Computed values

With PBEsol on HSE06 geometries, we obtain for N substituting for O neighboring Ti substituting for In in bixbyite indium sesquioxide (charge +1, spin 1/2, on the In site with 6 O at a mean 2.19 Å, about C1 symmetry, nucleus: In with 6 O at 2.11 to 2.27 Å, 4.18 Å from the atom with the most spin) (remark: this charge is never the stable one) a quadrupole coupling eQVzz/h of ¹¹⁵In of 135 MHz and a net spin on the atom (in its Voronoi cell) of 0.001 electrons.